Relaxed structures from a DFT study of SiH3N(CH3)2 adsorbed on Si-terminated CoSi2(111) precovered with 6.3 CH2CHCH2 per nm²

They can include metastable forms and reference structures, such as a clean host or a free molecule. Learned potentials proposed many of the starting structures, and made any amorphous part.

A slab (C23Co36H44NSi73), relaxed in rev-vdW-DF2 with the first 54 atoms held:
177
Lattice="11.3475 0 0 -5.6737 9.8272 0 0 0 32.5" pbc="T T F"
Si 0 2.184 6
Si 3.783 2.184 6
Si 7.565 2.184 6
Si -1.891 5.46 6
Si 1.891 5.46 6
Si 5.674 5.46 6
Si -3.782 8.735 6
Si 0 8.735 6
Si 3.783 8.735 6
Co 1.891 1.092 6.772
Co 5.674 1.092 6.772
Co 9.456 1.092 6.772
Co 0 4.368 6.772
Co 3.783 4.368 6.772
Co 7.565 4.368 6.772
Co -1.891 7.643 6.772
Co 1.891 7.643 6.772
Co 5.674 7.643 6.772
Si 0 0 7.544
Si 3.783 0 7.544
Si 7.565 0 7.544
Si -1.891 3.276 7.544
Si 1.891 3.276 7.544
Si 5.674 3.276 7.544
Si -3.783 6.552 7.544
Si 0 6.552 7.544
Si 3.783 6.552 7.544
Si 1.891 1.092 9.088
Si 5.674 1.092 9.088
Si 9.456 1.092 9.088
Si 0 4.368 9.088
Si 3.783 4.368 9.088
Si 7.565 4.368 9.088
Si -1.891 7.643 9.088
Si 1.891 7.643 9.088
Si 5.674 7.643 9.088
Co 0 0 9.861
Co 3.783 0 9.861
Co 7.565 0 9.861
Co -1.891 3.276 9.861
Co 1.891 3.276 9.861
Co 5.674 3.276 9.861
Co -3.783 6.552 9.861
Co 0 6.552 9.861
Co 3.783 6.552 9.861
Si 0 2.184 10.633
Si 3.783 2.184 10.633
Si 7.565 2.184 10.633
Si -1.891 5.46 10.633
Si 1.891 5.46 10.633
Si 5.674 5.46 10.633
Si -3.782 8.735 10.633
Si 0 8.735 10.633
Si 3.783 8.735 10.633
Si 1.865 3.25 12.145
Si 5.66 3.257 12.133
Si 3.788 6.528 12.133
Si -5.657 9.81 12.149
Si -1.929 9.788 12.149
Si 1.897 9.814 12.119
Si -1.885 3.285 12.151
Si -3.755 6.532 12.159
Si -0.041 6.506 12.161
Co -0.034 8.703 12.902
Co 3.738 2.149 13.002
Co 7.534 2.155 12.996
Co 1.861 5.426 12.981
Co 5.658 5.425 13.021
Co 3.762 8.706 12.993
Co -0.02 2.186 13.058
Co -1.899 5.447 13.138
Co -3.783 8.691 13.084
Si 5.652 1.054 13.481
Si 9.442 1.068 13.502
Si 3.763 4.352 13.53
Si 1.863 7.627 13.469
Si 5.657 7.62 13.534
Si 1.87 1.066 13.58
Si 7.555 4.338 13.554
Si 0.016 4.382 13.664
Si -1.843 7.657 13.702
Si 4.503 2.571 15.214
Si 0.548 9.043 15.194
Si 8.239 2.496 15.26
Si 0.714 2.59 15.318
Si 2.561 5.832 15.26
Si 6.355 5.808 15.305
Si 4.464 9.106 15.293
Si -1.243 5.836 15.444
Si -3.12 9.103 15.392
Co 2.55 8.069 15.525
Co 6.369 1.416 15.56
Co 2.624 1.492 15.65
Co 10.19 1.466 15.55
Co 4.469 4.755 15.631
Co 6.343 8.001 15.617
Co 8.241 4.676 15.665
Co 0.695 4.781 15.943
Co -1.269 8.006 16.042
Si 0.691 0.404 16.645
Si 8.231 0.373 16.607
Si 4.511 0.479 16.602
Si -1.278 3.557 16.596
Si 2.675 3.632 16.619
Si 6.329 3.608 16.629
Si 4.429 6.938 16.609
Si 0.786 7.004 16.601
Si -3.215 6.851 16.697
C 0.648 4.385 18.057
C -0.89 8.276 18.114
C -0.485 3.417 18.319
C 0.49 7.686 18.345
H 9.765 0.258 18.414
H -0.116 2.388 18.378
C 2.046 3.897 18.398
H 2.906 6.619 18.417
C -1.026 9.76 18.411
C 8.759 0.706 18.467
H 8.935 1.794 18.462
C 6.335 3.263 18.522
H 0.413 5.346 18.511
H 6.715 6.118 18.46
C 3.904 7.094 18.468
H 1.237 8.475 18.488
H -3.763 9.421 18.546
C -4.809 9.765 18.543
H 6.97 2.364 18.566
H 4.273 2.452 18.634
C -3.633 6.582 18.556
H -1.647 7.68 18.622
H 3.715 8.161 18.632
H 5.921 8.85 18.586
H 5.508 0.36 18.947
H -2.513 4.737 18.853
H 2.651 4.662 18.905
H 3.735 0.175 18.971
H 2.046 2.987 19.014
H 6.877 4.045 19.073
H -3.798 7.528 19.087
C 5.051 2.952 19.219
H -1.039 3.629 19.244
H 0.535 7.018 19.219
C -2.747 5.686 19.337
H 4.865 5.447 19.562
C 4.65 6.516 19.616
C 8.142 0.329 19.774
C 0.613 0.734 19.777
H -0.426 1.001 19.997
H 2.303 9.093 19.977
C 4.811 3.21 20.509
C -2.235 5.944 20.547
H 2.596 0.812 20.56
C 1.541 1.067 20.685
H 8.05 2.266 20.657
C 5.009 7.19 20.715
C 7.883 1.19 20.767
H 4.798 8.256 20.841
H 3.858 2.953 20.976
H -0.563 8.547 20.997
H 5.555 3.705 21.141
H -1.586 5.229 21.06
H -2.451 6.88 21.071
H 1.47 6.898 21.26
H 5.535 6.694 21.534
H 1.271 1.607 21.594
H 5.045 0.344 21.719
H 7.498 0.83 21.722
C -0.635 9.09 21.95
H -1.617 8.85 22.411
Si 1.24 7.198 22.703
N 0.484 8.752 22.815
H 0.434 6.06 23.272
H 2.523 7.27 23.458
H 6.129 0.731 23.9
C 0.46 9.468 24.08
H -0.437 9.23 24.688
H 1.352 9.228 24.676

A slab (C23Co36H44NSi73), relaxed in rev-vdW-DF2 with the first 54 atoms held:
177
Lattice="11.3475 0 0 -5.6737 9.8272 0 0 0 32.5" pbc="T T F"
Si 0 2.184 6
Si 3.783 2.184 6
Si 7.565 2.184 6
Si -1.891 5.46 6
Si 1.891 5.46 6
Si 5.674 5.46 6
Si -3.782 8.735 6
Si 0 8.735 6
Si 3.783 8.735 6
Co 1.891 1.092 6.772
Co 5.674 1.092 6.772
Co 9.456 1.092 6.772
Co 0 4.368 6.772
Co 3.783 4.368 6.772
Co 7.565 4.368 6.772
Co -1.891 7.643 6.772
Co 1.891 7.643 6.772
Co 5.674 7.643 6.772
Si 0 0 7.544
Si 3.783 0 7.544
Si 7.565 0 7.544
Si -1.891 3.276 7.544
Si 1.891 3.276 7.544
Si 5.674 3.276 7.544
Si -3.783 6.552 7.544
Si 0 6.552 7.544
Si 3.783 6.552 7.544
Si 1.891 1.092 9.088
Si 5.674 1.092 9.088
Si 9.456 1.092 9.088
Si 0 4.368 9.088
Si 3.783 4.368 9.088
Si 7.565 4.368 9.088
Si -1.891 7.643 9.088
Si 1.891 7.643 9.088
Si 5.674 7.643 9.088
Co 0 0 9.861
Co 3.783 0 9.861
Co 7.565 0 9.861
Co -1.891 3.276 9.861
Co 1.891 3.276 9.861
Co 5.674 3.276 9.861
Co -3.783 6.552 9.861
Co 0 6.552 9.861
Co 3.783 6.552 9.861
Si 0 2.184 10.633
Si 3.783 2.184 10.633
Si 7.565 2.184 10.633
Si -1.891 5.46 10.633
Si 1.891 5.46 10.633
Si 5.674 5.46 10.633
Si -3.782 8.735 10.633
Si 0 8.735 10.633
Si 3.783 8.735 10.633
Si 1.866 3.25 12.145
Si -1.886 3.283 12.15
Si 5.661 3.256 12.132
Si 3.787 6.529 12.133
Si -5.658 9.811 12.148
Si -1.928 9.789 12.149
Si 1.897 9.813 12.12
Si -3.756 6.532 12.158
Si -0.041 6.507 12.16
Co -0.034 8.702 12.906
Co 3.74 2.148 13.003
Co 7.534 2.154 12.996
Co 1.86 5.426 12.984
Co 5.657 5.425 13.02
Co 3.762 8.707 12.994
Co -0.02 2.185 13.058
Co -1.901 5.445 13.133
Co -3.783 8.692 13.082
Si 5.653 1.054 13.485
Si 9.442 1.068 13.504
Si 3.763 4.352 13.528
Si 1.865 7.628 13.472
Si 5.657 7.62 13.533
Si 1.87 1.066 13.578
Si 7.554 4.338 13.552
Si 0.014 4.381 13.659
Si -1.847 7.655 13.696
Si 4.505 2.571 15.215
Si 0.557 9.047 15.196
Si 8.239 2.498 15.261
Si 0.716 2.591 15.315
Si 2.565 5.836 15.259
Si 6.356 5.811 15.301
Si 4.468 9.111 15.294
Si -1.241 5.835 15.435
Si -3.115 9.103 15.39
Co 2.556 8.072 15.527
Co 6.37 1.417 15.567
Co 2.626 1.491 15.647
Co 10.19 1.471 15.554
Co 4.471 4.756 15.627
Co 6.346 8.005 15.614
Co 8.242 4.679 15.662
Co 0.697 4.785 15.932
Co -1.26 8.005 16.03
Si 0.693 0.41 16.642
Si 8.241 0.379 16.616
Si 4.512 0.476 16.606
Si -1.279 3.563 16.594
Si 2.675 3.631 16.611
Si 6.33 3.613 16.626
Si 4.436 6.938 16.605
Si 0.791 7.004 16.599
Si -3.21 6.849 16.689
C 0.647 4.397 18.045
C -0.884 8.262 18.105
C -0.493 3.438 18.319
C 0.504 7.692 18.343
H 9.77 0.295 18.441
H -0.131 2.409 18.398
C 2.044 3.906 18.384
H 6.707 6.131 18.443
H 2.914 6.644 18.42
C -1.042 9.739 18.414
C 8.751 0.712 18.488
H 8.892 1.805 18.498
C 6.318 3.276 18.52
H 0.417 5.363 18.493
C -3.645 6.599 18.546
C 3.919 7.103 18.466
H 1.239 8.496 18.46
H -3.778 9.409 18.535
C -4.815 9.776 18.539
H 4.265 2.438 18.599
H 6.967 2.388 18.576
H -1.632 7.649 18.604
H 3.75 8.175 18.623
H 5.897 8.875 18.589
H 2.655 4.673 18.879
H 3.704 0.137 18.955
H 5.475 0.344 18.974
H 2.045 3.004 19.014
H -2.571 4.745 18.957
H 6.837 4.071 19.074
H -3.822 7.557 19.051
C 5.026 2.95 19.195
H -1.052 3.673 19.236
H 0.56 7.049 19.236
C -2.777 5.731 19.375
H 4.847 5.445 19.57
C 4.659 6.52 19.616
C 8.124 0.29 19.776
C 0.643 0.753 19.776
H -0.385 1.053 20.007
H 2.353 9.043 19.962
H 2.637 0.763 20.53
C 4.759 3.212 20.479
C -2.255 6.058 20.565
C 1.594 1.055 20.67
H 7.857 2.205 20.674
H 1.006 5.154 20.744
C 5.04 7.193 20.708
C 7.766 1.12 20.765
H 4.861 8.266 20.825
H 3.801 2.95 20.932
H -2.436 7.036 21.02
H 5.486 3.717 21.122
H -1.631 5.36 21.124
H 2.481 5.822 21.49
H 5.561 6.691 21.527
H 1.365 1.613 21.578
H 7.362 0.737 21.703
C 1.462 5.466 21.7
H -0.275 3.428 21.912
H 0.867 6.321 22.088
N 1.491 4.338 22.621
C 0.174 3.77 22.863
H -0.528 4.497 23.322
H 3.993 4.676 23.268
H 0.245 2.9 23.533
Si 2.688 4.277 23.869
H 2.731 2.878 24.385
H 2.423 5.185 25.038

A slab (C23Co36H44NSi73), relaxed in rev-vdW-DF2 with the first 54 atoms held:
177
Lattice="11.3475 0 0 -5.6737 9.8272 0 0 0 32.5" pbc="T T F"
Si 0 2.184 6
Si 3.783 2.184 6
Si 7.565 2.184 6
Si -1.891 5.46 6
Si 1.891 5.46 6
Si 5.674 5.46 6
Si -3.782 8.735 6
Si 0 8.735 6
Si 3.783 8.735 6
Co 1.891 1.092 6.772
Co 5.674 1.092 6.772
Co 9.456 1.092 6.772
Co 0 4.368 6.772
Co 3.783 4.368 6.772
Co 7.565 4.368 6.772
Co -1.891 7.643 6.772
Co 1.891 7.643 6.772
Co 5.674 7.643 6.772
Si 0 0 7.544
Si 3.783 0 7.544
Si 7.565 0 7.544
Si -1.891 3.276 7.544
Si 1.891 3.276 7.544
Si 5.674 3.276 7.544
Si -3.783 6.552 7.544
Si 0 6.552 7.544
Si 3.783 6.552 7.544
Si 1.891 1.092 9.088
Si 5.674 1.092 9.088
Si 9.456 1.092 9.088
Si 0 4.368 9.088
Si 3.783 4.368 9.088
Si 7.565 4.368 9.088
Si -1.891 7.643 9.088
Si 1.891 7.643 9.088
Si 5.674 7.643 9.088
Co 0 0 9.861
Co 3.783 0 9.861
Co 7.565 0 9.861
Co -1.891 3.276 9.861
Co 1.891 3.276 9.861
Co 5.674 3.276 9.861
Co -3.783 6.552 9.861
Co 0 6.552 9.861
Co 3.783 6.552 9.861
Si 0 2.184 10.633
Si 3.783 2.184 10.633
Si 7.565 2.184 10.633
Si -1.891 5.46 10.633
Si 1.891 5.46 10.633
Si 5.674 5.46 10.633
Si -3.782 8.735 10.633
Si 0 8.735 10.633
Si 3.783 8.735 10.633
Si 1.862 3.253 12.143
Si 5.668 3.255 12.127
Si 3.785 6.537 12.136
Si -1.927 9.778 12.144
Si 1.906 9.81 12.121
Si -1.885 3.282 12.152
Si -3.757 6.532 12.156
Si -0.038 6.509 12.16
Si 5.679 9.807 12.153
Co -0.028 8.701 12.901
Co 3.739 2.141 12.982
Co 7.543 2.153 12.998
Co 1.859 5.427 12.993
Co 5.658 5.426 13.016
Co 3.758 8.709 13.018
Co -0.024 2.186 13.067
Co -1.895 5.454 13.133
Co -3.79 8.682 13.076
Si 5.656 1.048 13.459
Si 9.448 1.072 13.54
Si 3.763 4.348 13.503
Si 7.558 4.341 13.54
Si 1.859 7.629 13.495
Si 1.867 1.06 13.554
Si 5.652 7.62 13.556
Si 0.011 4.381 13.659
Si -1.843 7.666 13.71
Si 4.519 2.554 15.17
Si 0.524 9.028 15.206
Si 8.247 2.517 15.272
Si 0.718 2.588 15.312
Si 2.591 5.834 15.26
Si 6.356 5.812 15.296
Si 4.433 9.109 15.321
Si -1.216 5.852 15.431
Si -3.167 9.096 15.381
Co 6.389 1.408 15.524
Co 2.634 1.473 15.603
Co 10.183 1.483 15.627
Co 4.484 4.736 15.586
Co 8.267 4.692 15.635
Co 2.52 8.041 15.58
Co 6.309 7.995 15.657
Co 0.741 4.793 15.912
Co -1.335 8.036 16.064
Si 2.705 3.604 16.549
Si 8.232 0.374 16.598
Si 4.52 0.501 16.585
Si -1.255 3.588 16.625
Si 6.341 3.612 16.573
Si 0.729 7.022 16.648
Si 0.687 0.433 16.654
Si -3.211 6.801 16.708
Si 4.413 6.934 16.654
C 0.859 4.398 18.025
C -1.093 8.385 18.128
C 2.097 3.582 18.33
H 6.651 5.931 18.333
C 4.751 0.044 18.405
H 6.862 2.248 18.431
C -0.504 3.823 18.37
C 0.068 7.448 18.415
C 0.877 0.004 18.547
C 8.495 0.099 18.483
C 6.444 3.267 18.46
H 1.001 5.381 18.472
H 2.896 6.523 18.539
C 4.001 6.528 18.53
C 7.526 6.579 18.53
H 3.823 9.458 18.463
H 1.885 2.555 18.646
H 4.321 5.473 18.571
H -2.002 8.03 18.618
H 5.917 8.926 18.564
H -3.747 9.493 18.596
H 5.74 0.324 18.795
H -4.223 7.556 18.812
H 2.144 9.126 18.809
H -0.426 2.887 18.939
H 7.224 3.899 18.903
H -0.345 6.534 18.868
H 4.403 2.632 18.958
H -1.085 4.544 18.959
H 3.981 0.443 19.081
H 2.739 4.064 19.077
H 0.809 7.857 19.124
H 9.006 2.13 19.183
C 5.241 3.232 19.324
C 8.501 1.205 19.481
H -2.677 5.019 19.612
C -3.079 6.031 19.696
C 0.543 0.779 19.77
C 4.504 7.19 19.768
H -0.515 1.004 19.93
H 5.579 7.136 19.951
C 5.135 3.826 20.52
H 2.658 7.796 20.645
H 2.479 0.891 20.659
C 1.41 1.114 20.735
C 7.973 1.128 20.709
C 3.746 7.735 20.725
H 5.944 4.437 20.93
C -2.956 6.661 20.872
H -3.369 7.662 21.03
H 7.475 0.221 21.059
H 4.226 3.743 21.12
H 0.493 6.094 21.141
H -0.924 8.425 21.071
H 8.023 1.972 21.401
H 1.081 1.636 21.635
H 4.191 8.149 21.633
H 5.283 0.166 21.73
H -2.448 6.194 21.718
C -0.62 8.944 21.991
Si 0.666 6.569 22.545
N 0.554 8.301 22.571
H -1.489 8.954 22.683
H 2.008 6.198 23.076
H -0.376 5.876 23.383
H 6.977 0.224 23.477
C 1.057 9.009 23.743
H 1.973 8.529 24.115
H 0.32 9.043 24.572

A slab (C23Co36H44NSi73), relaxed in rev-vdW-DF2 with the first 54 atoms held:
177
Lattice="11.3475 0 0 -5.6737 9.8272 0 0 0 32.5" pbc="T T F"
Si 0 2.184 6
Si 3.783 2.184 6
Si 7.565 2.184 6
Si -1.891 5.46 6
Si 1.891 5.46 6
Si 5.674 5.46 6
Si -3.782 8.735 6
Si 0 8.735 6
Si 3.783 8.735 6
Co 1.891 1.092 6.772
Co 5.674 1.092 6.772
Co 9.456 1.092 6.772
Co 0 4.368 6.772
Co 3.783 4.368 6.772
Co 7.565 4.368 6.772
Co -1.891 7.643 6.772
Co 1.891 7.643 6.772
Co 5.674 7.643 6.772
Si 0 0 7.544
Si 3.783 0 7.544
Si 7.565 0 7.544
Si -1.891 3.276 7.544
Si 1.891 3.276 7.544
Si 5.674 3.276 7.544
Si -3.783 6.552 7.544
Si 0 6.552 7.544
Si 3.783 6.552 7.544
Si 1.891 1.092 9.088
Si 5.674 1.092 9.088
Si 9.456 1.092 9.088
Si 0 4.368 9.088
Si 3.783 4.368 9.088
Si 7.565 4.368 9.088
Si -1.891 7.643 9.088
Si 1.891 7.643 9.088
Si 5.674 7.643 9.088
Co 0 0 9.861
Co 3.783 0 9.861
Co 7.565 0 9.861
Co -1.891 3.276 9.861
Co 1.891 3.276 9.861
Co 5.674 3.276 9.861
Co -3.783 6.552 9.861
Co 0 6.552 9.861
Co 3.783 6.552 9.861
Si 0 2.184 10.633
Si 3.783 2.184 10.633
Si 7.565 2.184 10.633
Si -1.891 5.46 10.633
Si 1.891 5.46 10.633
Si 5.674 5.46 10.633
Si -3.782 8.735 10.633
Si 0 8.735 10.633
Si 3.783 8.735 10.633
Si 1.865 3.249 12.145
Si 5.66 3.256 12.133
Si 3.787 6.528 12.133
Si -5.656 9.81 12.149
Si -1.928 9.788 12.15
Si 1.897 9.813 12.119
Si -1.885 3.285 12.15
Si -3.755 6.532 12.159
Si -0.042 6.506 12.161
Co -0.033 8.702 12.902
Co 3.738 2.148 13.002
Co 7.533 2.154 12.995
Co 1.859 5.426 12.98
Co 5.657 5.424 13.02
Co 3.762 8.705 12.993
Co -0.021 2.185 13.058
Co -1.901 5.447 13.137
Co -3.781 8.69 13.086
Si 5.651 1.053 13.482
Si 9.441 1.067 13.5
Si 3.762 4.352 13.529
Si 1.864 7.626 13.47
Si 5.658 7.619 13.534
Si 1.869 1.065 13.582
Si 7.554 4.338 13.553
Si 0.015 4.381 13.663
Si -1.842 7.657 13.705
Si 4.499 2.57 15.214
Si 0.548 9.041 15.195
Si 8.236 2.495 15.259
Si 0.712 2.589 15.318
Si 2.558 5.831 15.26
Si 6.353 5.807 15.306
Si 4.464 9.104 15.292
Si -1.247 5.835 15.444
Si -3.117 9.101 15.395
Co 10.188 1.463 15.548
Co 2.55 8.067 15.526
Co 6.365 1.415 15.562
Co 4.466 4.754 15.63
Co 6.345 8 15.615
Co 2.622 1.49 15.653
Co 8.237 4.675 15.665
Co 0.691 4.783 15.941
Co -1.264 8.001 16.047
Si 0.688 0.399 16.643
Si 8.227 0.371 16.604
Si 4.511 0.476 16.604
Si -1.28 3.555 16.59
Si 2.671 3.632 16.619
Si 6.324 3.607 16.629
Si 4.432 6.936 16.607
Si 0.788 7.003 16.61
Si -3.215 6.851 16.699
C 0.637 4.393 18.054
C -0.88 8.266 18.12
C -0.488 3.413 18.311
H 9.763 0.276 18.404
H -0.109 2.388 18.367
C 2.039 3.917 18.394
H 2.907 6.666 18.42
C 0.506 7.691 18.357
C -1.03 9.749 18.413
C 8.752 0.711 18.463
H 8.917 1.801 18.458
C 6.32 3.272 18.522
H 0.389 5.351 18.509
H 6.716 6.151 18.484
C 3.921 7.105 18.469
H 1.246 8.49 18.479
C -4.816 9.768 18.543
H 4.264 2.436 18.624
H 6.976 2.388 18.58
C -3.617 6.582 18.563
H -1.63 7.662 18.627
H 3.771 8.179 18.634
H 5.934 8.841 18.589
H -3.763 9.447 18.555
H -2.559 4.697 18.807
H 2.642 4.693 18.886
H 3.723 0.158 18.963
H 5.494 0.356 18.959
H 2.046 3.017 19.025
H 6.837 4.071 19.071
H -3.74 7.529 19.104
C 5.037 2.94 19.213
H -1.044 3.617 19.236
H 0.561 7.038 19.244
C -2.74 5.648 19.309
H 4.818 5.421 19.561
C 4.647 6.499 19.615
C 8.154 0.326 19.777
C 0.581 0.75 19.764
H -0.467 0.968 19.992
H 2.336 9.088 19.981
H 2.568 0.955 20.52
C 4.797 3.185 20.505
C -2.175 5.87 20.502
C 1.502 1.158 20.647
H 8.047 2.266 20.655
C 5.038 7.156 20.714
C 7.9 1.188 20.771
H 4.877 8.231 20.839
H 3.852 2.909 20.977
H -1.538 5.121 20.98
H -2.329 6.805 21.046
H 5.537 3.682 21.14
H -1.542 8.971 21.11
H 1.219 1.704 21.549
H 5.545 6.636 21.53
H 7.541 0.843 21.741
H 5.33 0.247 21.814
C -1.062 9.278 22.056
H -3.657 8.583 22.275
H -0.5 8.4 22.44
N -2.064 9.764 22.99
C -3.14 8.816 23.225
H 4.919 2.112 23.558
H -2.78 7.86 23.658
H -3.886 9.242 23.912
Si 4.035 1.095 24.199
H 2.773 1.712 24.702
H 4.77 0.538 25.387
